{"formula": "hydroxylated α-cristobalite SiO₂(101) (4.9 single silanols/nm²)", "case": "bis(ethylcyclopentadienyl)ruthenium adsorbed on a full inhibitor layer of (dimethylamino)trimethylsilane (bound by SiMe3(NMe2) + H* → SiC3H9* + C2H7N; 2.5 per nm²), 1.63 nm² supercell, gas pressure 10 Pa", "xc": "transition-state theory on optB88-vdW//r²SCAN+rVV10", "remark": "not checked against measurements; with estimated vibrations", "log10 of the fractional coverage of physisorbed or chemisorbed intact molecules in equilibrium with the gas at 250 °C, not counting reactions": -7.2}
{"formula": "amorphous InGaZnO₄ surface bearing 6.9 OH groups per nm²", "case": "tricarbonyl(trimethylenemethane)ruthenium adsorbed on a full inhibitor layer of butanethiol (bound by BuSH + OH* → C4H9S* + H2O; 5.2 per nm²), 1.16 nm² supercell, gas pressure 10 Pa", "xc": "transition-state theory on r²SCAN+rVV10", "remark": "not checked against measurements; one patch of a glass that a learned potential made; the slab has a lower form; with estimated vibrations", "log10 of the fractional coverage of physisorbed or chemisorbed intact molecules in equilibrium with the gas at 250 °C, not counting reactions": -9.2}